NaAlO2 (Cm)
functional: r²SCAN
crystal density: 2.77 g/cm³
energy above the convex hull of competing phases: 27 meV atom⁻¹
cohesive energy per atom: 5.37 eV atom⁻¹
experiment: NaAlO2 (β, Pna21): density 2.693 g/cm³

Ca3Ir4Ge13 (Pm-3n)
functional: r²SCAN
crystal density: 8.23 g/cm³
energy above the convex hull of competing phases: 35 meV atom⁻¹
cohesive energy per atom: 4.68 eV atom⁻¹
electronic density of states at the Fermi level N(E_F): 0.34 per eV per atom